Computed values

[r²SCAN molecular dynamics] isolated h-BN monolayer, recoil ejection of N from the surface, kick 50° from the outward normal at a random open azimuth to the N atom, which has 3 N-B bonds to the surface and is outermost, 4.06 nm² cell at 0 K, one trajectory after a recoil of 21.58 eV: E_⊥(N) at t = 49.57 fs = 1.14 eV